orthorhombic Cd1 Cu2 Hf1 Se2 Te2 (Fmm2), (001) biaxial strain, ε = +1% by r2SCAN meta-GGA (remark: doubtful) → ε$_s$ 12.1
hexagonal Ag1 O2 Y1 (P6$_3$/mmc) by LDA+U → ε$_s$ 10.4